{"compound": "TiRu6Si5", "space_group": "Cmmm", "system": "+1% uniaxial strain along [010], other dimensions held", "method": "DFT-r2SCAN", "density of states within about 0.4 eV of the Fermi level [states/eV per atom]": 0.169, "energy relative to the unstrained cell [meV/atom]": 1.677, "uniaxial stress, positive in tension [GPa]": 4.177}
{"compound": "C18H8N4Te2", "space_group": "C2/m", "system": "+1% biaxial strain in the (001) plane", "method": "r2SCAN+D3(BJ)", "density of states within about 0.4 eV of the Fermi level [states/eV per atom]": 0.128, "energy relative to the unstrained cell [meV/atom]": 0.224, "mean in-plane stress, positive in tension [GPa]": 0.297}
{"compound": "TaW3S5Te3", "space_group": "P3m1", "system": "biaxial ε∥ = -1.5%, (0001) plane", "method": "rev-vdW-DF2", "density of states within about 0.4 eV of the Fermi level [states/eV per atom]": 0.256, "energy relative to the unstrained cell [meV/atom]": 6.877, "mean in-plane stress, positive in tension [GPa]": -3.558}
{"compound": "Ti2Mn2Ir2GaSi", "space_group": "C222", "system": "all spins aligned parallel", "method": "DFT-HSE06", "density of states within about 0.4 eV of the Fermi level [states/eV per atom]": 0.228, "spin polarisation near the Fermi level [%]": -95.60, "largest spin moment on one atom [μB]": 0.768}
{"compound": "Ca4Ir2RuPtN4", "space_group": "Fmmm", "method": "DFT-r2SCAN", "density of states within about 0.4 eV of the Fermi level [states/eV per atom]": 0.287}
{"compound": "Hf8Co4As3P", "space_group": "Cm", "method": "DFT-PBEsol", "density of states within about 0.4 eV of the Fermi level [states/eV per atom]": 0.721}
{"compound": "hcp iron", "space_group": "P6_3/mmc", "system": "magnetic moments in a 120° spiral", "method": "WC", "density of states within about 0.4 eV of the Fermi level [states/eV per atom]": 1.243, "largest spin moment on one atom [μB]": 0.080, "experiment": "Fe (γ (fcc)): ordered moment 0.7 μB (for Fe, precipitates in fcc copper, 1.5-4.6 K, neutron diffraction)"}
{"compound": "KBaMo6Se6", "space_group": "P-6", "system": "at the lattice parameters of KBaMo6Te6", "method": "DFT-HSE06", "density of states within about 0.4 eV of the Fermi level [states/eV per atom]": 0.207}